crystal & space group & system & theory & remark & formation energy per atom [eV/atom] \\
\hline
SrMnZrN₃ & #11 & - & MACE-MPA-0 (machine-learned potential) & - & -1.02 \\
ZrTiSe₂Te₂ & #6 & nanosheet, 1 layer & HSE06+D3(BJ) & doubtful: it includes the strain energy of another functional's geometry & -0.95 \\
Lu6TeO12 & R-3 & - & r2SCAN+rVV10 & doubtful: it includes the strain energy of another functional's geometry & -3.48 \\
MgHgSe₂ & #31 & - & WC & - & -0.77 \\
ZrTiB₄ & #191 & - & PBEsol & - & -1.09 \\
Zr₃GeO & #63 & - & PBEsol & - & -1.60 \\
AcOBr & #129 & - & r2SCAN+D3(BJ)-ATM & - & -3.43 \\
CsPbI₂Br & #36 & - & PET-OMAD-S (machine-learned potential) & - & -1.23 \\
HfMoSn₂Se₈ & #12 & nanosheet, 1 layer & PBEsol & not the ground state; doubtful: it includes the strain energy of another functional's geometry & -0.46 \\
HfPdNi & #107 & - & r2SCAN & - & -0.60 \\
KReF₆ & #225 & - & SevenNet-0 (machine-learned potential) & - & -2.38 \\
WC-type HfS & - & - & r2SCAN & - & -1.71 \\
Mg₂Rh₂Al & #127 & - & LDA & doubtful: it includes the strain energy of another functional's geometry & -0.60 \\
TiWO₅ & #8 & - & MS0 & doubtful: it includes the strain energy of another functional's geometry & -2.54 \\
PtAgCu₅Al & #160 & - & r2SCAN & - & -0.08 \\
Na₃AsS₄ & #31 & - & PET-MAD-S 1.6 (machine-learned potential) & - & -0.90 \\